Compound; Symmetry; Case; Method; Remark; Theoretical bandgap energy [eV]
K5RbS3; Imm2, No. 44; -; hybrid DFT (HSE06); -; 3.25
LaGeO2N; C2/c, No. 15; no spin; DFT (PBE); -; 3.14
LuSbO4; C2/c, No. 15; -; DD-r2SCANH with spin-orbit coupling; -; 5.02
Sr2TeO5; C2/m, No. 12; -; DFT (PBE); -; 1.86
Ni2LiNaF6; Pc, No. 7; -; hybrid DFT (HSE06); -; 6.26
Tl2MgC2O6; R-3m, No. 166; -; DD-r2SCANH with spin-orbit coupling; -; 5.58
Fe3U2Si5; Ibam, No. 72; -; DFT (r2SCAN); -; 0.00
Mo2Ta2O11; R-3m, No. 166; -; r2SCAN+U; -; 3.12
Zn3Nd3Ge4; I-43d, No. 220; -; r2SCAN+rVV10; 4f levels left out; 0.00
MoRbF4; Cmc21, No. 36; -; hybrid DFT (HSE06); -; 4.16
Zr3LuTlS8; P-3m1, No. 164; -; r2SCAN+rVV10; -; 1.44
MgSr2S3; P-3m1, No. 164; -; hybrid DFT (HSE06); -; 3.44
DyLiS2; R-3m, No. 166; -; hybrid DFT (HSE06); 4f levels left out; 2.73
HfLuSbO6; P321, No. 150; -; r2SCANh; -; 5.38
Cd2Mg3CaP4; P-3m1, No. 164; -; hybrid DFT (HSE06); -; 1.80
CdBaO2; Pnma, No. 62; -; hybrid DFT (HSE06); -; 2.26